Computed values

## TiSTe in #166
rVV10 results
volume: 24.2 Å³ per atom